Computed values

r²SCAN+rVV10 predicts that tetrakis(ethylmethylamido)hafnium adsorbed on a full inhibitor layer of aniline (bound by aniline → C6H6N* + ½ H2; 2.7 per nm²), less one molecule per cell, on clean W(110) (simulation cell cross-section 1.48 nm²) (remark: not checked against measurements) has a molecular ΔE_ads (negative for binding) of -1.23 eV.
r²SCAN+rVV10 gives MoO2Cl2 adsorbed on a full inhibitor layer of p-toluidine (bound by toluidine → C7H8N* + ½ H2; 5.6 per nm²) on clean TiN(100) (simulation cell cross-section 1.78 nm²) (remark: not checked against measurements) a molecular ΔE_ads (negative for binding) of -0.52 eV.
r²SCAN+rVV10 gives bis(ethylcyclopentadienyl)ruthenium adsorbed on a full inhibitor layer of hexanethiol (bound by HexSH → C6H13S* + ½ H2; 5.7 per nm²), less one molecule per cell, on clean Ru(0001) (simulation cell cross-section 1.57 nm²) (remark: not checked against measurements) a molecular ΔE_ads (negative for binding) of -0.65 eV.
HSE06-D3(BJ)//r²SCAN+rVV10 predicts that tetrakis(dimethylamido)hafnium adsorbed on a full inhibitor layer of (dimethylamino)dimethyl(octyl)silane (bound by SiMe2(nOct)(NMe2) + H* → SiC10H23* + C2H7N; 2.8 per nm²) on a-SiO2 with a surface OH coverage of 4.1 per nm² (simulation cell cross-section 1.45 nm²) (remark: not checked against measurements; one patch of a glass that a learned potential made; the slab has a lower form) has a molecular ΔE_ads (negative for binding) of -1.00 eV.